optB88-vdW//PBE0-D3(BJ) predicts that the gas-phase reaction Al(CH3CH2CH2CH2)(CH3)2 → Al(CH3) + CH3CH2CH2CH2CH3 (remark: not checked against measurements) has a ΔHr(T = 298 K) of 133.7 kJ/mol.
ωB97M-V//PBE0-D3(BJ) predicts that the gas-phase reaction Pd(hfac)2 + NH3 → Pd(NH2)(hfac) + Hhfac (hfac: hexafluoroacetylacetonato) (remark: not checked against measurements) has a 298 K reaction enthalpy of 165.0 kJ/mol, a reaction free energy at 298 K and 1 bar of 143 kJ/mol, a reaction free energy at 500 K and 1 bar of 126 kJ/mol and a reaction free energy at 700 K and 1 bar of 108 kJ/mol.
ωB97M-V//PBE0-D3(BJ) gives the gas-phase reaction Mo(NtBu)2(NMe2)2 + HF → Mo(NtBu)2F(NMe2) + HNMe2 (remark: not checked against measurements) a 298 K reaction enthalpy of -62.2 kJ/mol, a reaction free energy at 298 K and 1 bar of -71 kJ/mol, a reaction free energy at 500 K and 1 bar of -79 kJ/mol and a reaction free energy at 700 K and 1 bar of -87 kJ/mol.
ωB97M-V//PBE0-D3(BJ) predicts that the gas-phase reaction PH2(NMe2) → PH + HNMe2 (remark: not checked against measurements) has a 298 K reaction enthalpy of 218.1 kJ/mol, a reaction free energy at 298 K and 1 bar of 174 kJ/mol, a reaction free energy at 500 K and 1 bar of 145 kJ/mol and a reaction free energy at 700 K and 1 bar of 116 kJ/mol.
optB88-vdW//PBE0-D3(BJ) gives the gas-phase reaction Ru(C2H5)Cp(CO)2 → Ru(C2H5)(CO)2 + Cp (remark: not checked against measurements) a ΔHr(T = 298 K) of 367.1 kJ/mol.
ωB97M(2)//PBE0-D3(BJ) predicts that the gas-phase reaction Bi(NEtMe)3 + H2O → Bi(NEtMe)2(OH) + HNEtMe (remark: not checked against measurements) has a 298 K reaction enthalpy of -24.4 kJ/mol.
r²SCAN-D4//ωB97X-D3(BJ) predicts that the gas-phase formation of Zn(CH₃)I and CH₄ from Zn(CH₃)₂ and HI by protonolysis has a ΔHr(T = 298 K) of -176.5 kJ/mol.
ωB97M(2)//PBE0-D3(BJ) predicts that the gas-phase reaction W(NtBu)2(NMe2)2 + HF → W(NtBu)2F(NMe2) + HNMe2 (remark: not checked against measurements) has a 298 K reaction enthalpy of -47.0 kJ/mol.